DFT results

compound, space group, system, theory, remark, isotropic ²⁷Al hyperfine coupling a [MHz], axial ²⁷Al hyperfine coupling b (A∥ = a + 2b) [MHz]
corundum (alumina), -, "iron atom occupying an aluminum lattice site (Fe_{Al}), charge -2, spin 3/2, about C3 symmetry, nucleus: Al with 6 O at 1.83 to 1.99 Å, 3.38 Å from the atom with the most spin, mean of 3 alike", PBEsol on HSE06 geometries, the isotropic part lacks core polarization, 0.17, 0.54
wurtzite AlN, P63mc, "P on N's site, charge +1, spin 1/2, about C3v symmetry, nucleus: Al with 4 N at 1.86 to 1.92 Å, 4.79 Å from the atom with the most spin, mean of 3 alike", PBEsol on HSE06 geometries, the isotropic part lacks core polarization, 4.37, 1.64